Calculated properties

r2SCAN+rVV10 predicts that a (11-2)-oriented In1 La1 Sb2 surface in P2_1/m, No. 11 has a surface energy σ of 0.7 J/m^2. DFT-HSE06 predicts that Mg1 Na2 S4 Zr1 in P2/m, No. 10 has a computed direct gap E_g^dir of 1.98 eV. Boltzmann equation in r2SCAN predicts that cubic elpasolite Cs2NaYF6 (temperature: 300) has a κ_l,avg at T = 300 K (r²SCAN) of 1 W/m·K, a lattice thermal conductivity along the least conductive direction at 300 K (BTE, r2SCAN) of 1.00 W/m·K, a κ_L,max/κ_L,min at 300 K (r2SCAN, BTE) of 1.00, a mean phonon Γ/ω at 300 K (r2SCAN BTE) of 6.20 % and a relative coherence contribution to the lattice thermal conductivity at 300 K (BTE, r2SCAN) of 22.00 %. r2SCAN+rVV10 gives LaTe3S in P4/nmm a current spin polarisation (positive for majority spin) of 0.00 %, a root mean square Fermi velocity of 13.50 10⁵ m/s, a smallest principal plasma frequency of 0.28 eV, a ρλ figure of merit of 17.2 10⁻¹⁶ Ω m², a ρλ along the best axis of 11.5 10⁻¹⁶ Ω m² and a max. eigenvalue of the ω_p tensor of 7.89 eV. r2SCAN+U predicts that a (001)-oriented Au1 Cu1 O2 Tl2 surface in F222, No. 22 has a surface energy σ of 0.2 J/m^2. DFT-r2SCAN gives B6 Os1 Re2 in P6_3/mmc, No. 194 a room-temperature resistivity of 8 micro-ohm cm. DFT-HSE06 gives TlAlGeO4 in Pna21 a computed direct gap E_g^dir of 5.17 eV and a mass density of 5.38 g cm⁻³. DFT-r2SCAN predicts that a (110)-oriented Cs2 Ga1 Lu1 O4 surface in Cc, No. 9 has a surface energy σ of 0.5 J/m^2. DFT-r2SCAN predicts that a (001)-oriented As4 Cd2 Mg1 Zn1 surface in P2_1, No. 4 has an ionization potential of 4.7 eV. DFT-HSE06 gives Cd1 Cs1 Sm1 Te3 in Cmcm, No. 63 an average effective mass of the heavier carrier (HSE06) of 0.55 m_0. r2SCAN+U predicts that Cr1 O7 Ta1 Y2 in Imma, No. 74 has a mass density of 6.55 g cm⁻³ and an energy above the convex hull of competing phases of 49 meV/atom. r2SCAN+rVV10 gives Co1 S4 Zn3 in P-43m, No. 215 a magnetization M of 0.0 μB per atom. MPB, on r2SCAN with the gap of HSE06 predicts that Bi4Si3O12 in I-43d has a short-wavelength limit of anomalous group-velocity dispersion in a waveguide of 642 nm. DFT-r2SCAN gives the (010) surface of TlAgGeTe3 in Cc (remark: perhaps lowered by a distortion) a surface energy σ of 0.1 J/m^2. DFT-r2SCAN predicts that the (100) surface of HfTi5O12 in Cmmm has an ionization potential of 7.6 eV. DFT-HSE06 predicts that Al1 N1 in F-43m, No. 216 (temperature: 300, grain: 20) has a HSE06 lattice thermal conductivity κ_lat in the c direction at 300 K from the phonon Boltzmann equation of 313.63 W/m·K. When Al1 N1 (hexagonal, P63mc) is measured, the thermal conductivity is 285 W/(m K).